First-principles data

Task: estimate the r2SCAN meta-GGA result for a neutral Ag-on-Mg antisite in Mg3Y3IrAgCu (P3) (27-atom cell, from the pure elements).
Answer: formation energy 0.0 eV